formula & space group & theory & E$_{form}$ [eV/atom] \\
\hline
AgCu2Al & P4/mmm & r2SCAN & -0.1 \\